Calculated properties

Task: estimate the r2SCAN result for nickel at an interstitial site (Niᵢ) in baddeleyite-type HfO₂ (q = +2) (remark: such values missed their lab check, which had only other elements; the frozen core may make Hf's shifts 10 to 20% too large).
Answer: initial-state Hf 4f BE shift vs. the perfect crystal (avg. of 2 atoms, 2.5 Å from defect center) 0.47 eV, initial-state Hf 4f BE shift vs. the perfect crystal (avg. of 2 atoms, 3.0 Å from defect center) 0.63 eV and initial-state Hf 4f BE shift vs. the perfect crystal (avg. of 2 atoms, 3.3 Å from defect center) 0.46 eV